Q: What does DFT-PBEsol give for NaSr4B3N6 (Im-3m)?
A: The mean specific surface energy of the Wulff polyhedron is 0.99 J m-2, the flatness of the minimum-surface-energy crystal shape is 1, the elongation of the Wulff shape is 1, the Wulff crystal sphericity is 0.96 and the 5 nm particle formation energy is -0.994 eV per atom.

Task: estimate the DFT-r2SCAN result for a BiPdO4(310) slab (Cmmm).
Answer: surface formation energy 0.9 J m-2